First-principles data

## MgAl2Cl8 [C2/c]
r2SCAN+rVV10 results
E_f: -1.94 eV/atom

## WSe2:Nb (N_Nb = 10^20.55 cm⁻³, T_growth = 900 °C, anion share = 0.5)
VASP (PBEsol with hybrid band edges) results
remark: in holes, at the solubility limit
base-10 logarithm of the doping limit per cm³: 20.69